Calculated properties

La-Pd-Tl compound La4PdTl12 [Im-3m, no. 229]
functional: r2SCAN, quasi-harmonic to first order
r2SCAN-calculated average linear thermal expansivity at T = 300 K: 20.2 ppm/K
average Grüneisen parameter at 300 K (r2SCAN): 2.17
thermal pressure coefficient αK_T at 300 K calculated with r²SCAN: 3.23 MPa/K